Calculated properties

formula; symmetry; functional; optical absorption per unit volume of a small spherical particle in water between 400 and 700 nm [μm²/μm³]; optical absorption per unit volume of a small spherical particle in water between 700 and 1350 nm [μm²/μm³]
Cu4 Ge1 In1; F-43m, No. 216; DFT (r2SCAN); 12; 3.0
C2 Co1 Er1; Amm2, No. 38; DFT (r2SCAN); 12; 8.6
Hf2BC; Cmcm; DFT (r2SCAN); 13; 7.0
cobaltous sulfide; P4/nmm, No. 129; r²SCAN+rVV10; 14; 7.1
BaSr3Au4; Im-3m; DFT (r2SCAN); 35; 12
C4 Rh1 Sc3; Immm, No. 71; DFT (r2SCAN); 13; 7.1
Cu4 Ho1 In1; F-43m, No. 216; DFT (r2SCAN); 12; 1.4
Ni9 Si2 Zn1; P4/mmm, No. 123; DFT (r2SCAN); 16; 2.7
C5 Nb5 Sc1; C2/m, No. 12; DFT (r2SCAN); 12; 5.3
As1 Mo5 V6; Immm, No. 71; DFT (r2SCAN); 8.4; 3.1
Al1 Cr1 Mo1; I4mm, No. 107; DFT (r2SCAN); 8.6; 2.9
Al3 Ir1 Sc2; P63/mmc, No. 194; DFT (r2SCAN); 16; 4.3
Pd5 Sc1 Se1; P4/mmm, No. 123; DFT (r2SCAN); 15; 3.2
Eu1 Ge2 Rh1 Ru1; I-4m2, No. 119; DFT (r2SCAN); 17; 7.0
omega-phase columbium; -; DFT (r2SCAN); 11; 2.9
Au8 Zr1; I4/mmm, No. 139; DFT (r2SCAN); 16; 4.7
Cr1 Mo1 W6; Cmmm, No. 65; DFT (r2SCAN); 10; 4.4
Ag1 La1 Ni1 Si2; P4/nmm, No. 129; DFT (r2SCAN); 18; 7.2
LaY2Pd2AgIn3; Amm2; DFT (r2SCAN); 17; 4.8
Cu1 Ir1 Zr1; Cmcm, No. 63; DFT (r2SCAN); 14; 5.3
InRh2Te3; P-3m1; DFT (r2SCAN); 16; 6.2
YCo2GeP; I4mm; DFT (r2SCAN); 16; 9.0
La2Pt4AgP3; P-4m2; DFT (r2SCAN); 13; 8.0
Ti2ZnC MAX phase; -; DFT (r2SCAN); 15; 7.7
In1 Ni5 Si1; P4/mmm, No. 123; DFT (r2SCAN); 21; 3.8
Rh2MnIn; P4/mmm; DFT (r2SCAN); 17; 5.6
Au5 Pd1 Sr6; Cmmm, No. 65; DFT (r2SCAN); 33; 14
Mg1 Pt1 Zn1; P-6m2, No. 187; DFT (r2SCAN); 19; 4.6
Pd3 Rh1 Si4; Pm, No. 6; DFT (r2SCAN); 12; 7.8
Ga5 Ni2 Zr1; I4/mmm, No. 139; DFT (r2SCAN); 12; 4.4
Al5 Ni3 Y2; Cmc21, No. 36; DFT (r2SCAN); 16; 6.0
Pd1 Pt5 Sb2; Pbam, No. 55; DFT (r2SCAN); 11; 4.0